Computed values

- MoIr (space group Pmma): r2SCAN meta-GGA density of states within about 0.4 eV of the Fermi level 0.621 states/eV per atom